Simulation summary

antimony telluride (R-3m), tetradymite structure, uniaxial tensile stress along [10-10] by r²SCAN+rVV10 (remark: past the first instability in r2SCAN+rVV10) => volume change (at 7.5% tensile strain) 1.8 %, volume change (at 10% tensile strain) 1.9 %, volume change (at 11.2% tensile strain) 1.6 %, volume change (at 12.5% tensile strain) 1.4 %, volume change (at 15% tensile strain) 1.3 %, volume change (at 17.5% tensile strain) 1.2 %
germanium (Fd-3m), periodically ordered alloy containing 1 Be_Ge per 16 Ge lattice sites, cell formula Ge15Be, SG R3m, charge 0, tensile axis [111], other σ_ij = 0 by r2SCAN meta-GGA => volume change (at 15% tensile strain) 10.0 %, volume change (at 17.5% tensile strain) 12.1 %, volume change (at 20% tensile strain) 14.1 %, volume change (at 21.1% tensile strain) 15.3 %, volume change (at 22.5% tensile strain) 16.6 %, volume change (at 25% tensile strain) 24.8 %
aluminum nitride (P63mc), periodically ordered alloy containing 1 Sn_Al per 8 Al lattice sites, wurtzite-type Al7SnN8, charge-neutral Cm cell, uniaxial tensile stress along [0001] by r2SCAN meta-GGA (remark: the cell distorts with no load, and only one orientation of that was followed) => volume change (at 1% tensile strain) 0.6 %, volume change (at 2.5% tensile strain) 1.5 %, volume change (at 5% tensile strain) 3.2 %, volume change (at 7.5% tensile strain) 5.0 %, volume change (at 10% tensile strain) 7.0 %, volume change (at 11.2% tensile strain) 8.1 %